Calculated properties

NbRu5Al4 (space group P4/mmm)
functional: r²SCAN
formation energy: -0.69 eV per atom